formula & symmetry & system & method & remark & result \\
\hline
WMoN$_{2}$ & P3m1, No. 156 & +3% shear strain between [1-100] and [11-20] & r2SCAN & - & density of states within about 0.4 eV of the Fermi level 0.359 states/eV per atom; energy relative to the unstrained cell 5.860 meV/atom; shear stress 6.244 GPa \\
Ti$_{3}$Ta$_{3}$Al$_{2}$C$_{4}$ & P3m1, No. 156 & - & PBE & - & density of states within about 0.4 eV of the Fermi level 0.318 states/eV per atom \\
Mo$_{3}$W$_{5}$N$_{8}$ & C2/m, No. 12 & - & PBE & doubtful: the cells may differ in a second way, such as a distortion that only some of them made, so their differences needn't come from the stated change & density of states within about 0.4 eV of the Fermi level 0.430 states/eV per atom; energy relative to the Cm order 7.226 meV/atom \\
WAl5 & P6322 & -0.8% uniaxial strain along [0001] & r2SCAN & - & density of states within about 0.4 eV of the Fermi level 0.168 states/eV per atom; energy relative to the unstrained cell 0.803 meV/atom; uniaxial stress, positive in tension -2.320 GPa \\
CrSSe & P3m1, No. 156 & - & PBEsol & - & density of states within about 0.4 eV of the Fermi level 0.570 states/eV per atom; spin polarisation near the Fermi level 74.65 %; largest spin moment on one atom 2.545 μB \\
NbWMo$_{2}$S$_{8}$ & Imm2, No. 44 & +3% biaxial strain in the (010) plane & GFN1-xTB (tight binding) & - & density of states within about 0.4 eV of the Fermi level 0.325 states/eV per atom \\
RuFe$_{2}$Pt & P4/mmm, No. 123 & +1.6% uniaxial strain along [110] & PBEsol & - & density of states within about 0.4 eV of the Fermi level 1.008 states/eV per atom; largest spin moment on one atom 2.574 μB; energy relative to the unstrained cell 2.342 meV/atom; uniaxial stress, positive in tension 3.859 GPa \\
Na2V3S6Te & P-62m & +3.38% shear strain between [0001] and [1-100] & r2SCAN & - & density of states within about 0.4 eV of the Fermi level 0.418 states/eV per atom; energy relative to the unstrained cell 0.687 meV/atom; shear stress 0.334 GPa \\
CuFe2Co2Ni7 & P-4m2 & - & MS2 & - & density of states within about 0.4 eV of the Fermi level 0.579 states/eV per atom; spin polarisation near the Fermi level -47.98 %; largest spin moment on one atom 2.956 μB \\
Ta$_{5}$TiC$_{3}$Si$_{3}$ & Cm, No. 8 & -2.25% biaxial strain in the (001) plane, other dimensions held & RPBE & - & density of states within about 0.4 eV of the Fermi level 0.399 states/eV per atom \\
Sr$_{3}$Ti$_{2}$NbO$_{9}$ & P4/mmm, No. 123 & - & r2SCAN & - & density of states within about 0.4 eV of the Fermi level 0.182 states/eV per atom \\
W$_{2}$MoReS$_{8}$ & P3m1, No. 156 & at 8 GPa & PBE+D3(BJ) & - & density of states within about 0.4 eV of the Fermi level 0.232 states/eV per atom \\